F_i at the t-WSi2(110)/3C-SiC(111) CSL interface (Si-terminated SiC), interfacial solute density of one atom per 0.71 nm², 4:9 surface cells in coincidence at 0.2°, SiC side strained by -1.7% and -2.5%; DFT (PBEsol) (remark: the same calculation in r2SCAN missed its lab check; an idealized interface, with no sites tried inside the SiC); Rice-Wang change in work of separation per solute atom, solute on the WSi2 fracture surface (negative if embrittling) -2.29 eV
a-ZrO2 on a-Al2O3, mean line of the regular O atoms inside the amorphous ZrO2 in a stack; r2SCAN ΔSCF on HSE06 geometries (remark: one small model of the interface); ECL(O 1s) − E_VBM(a-ZrO2) on a binding-energy scale calibrated to one measured line 527.95 eV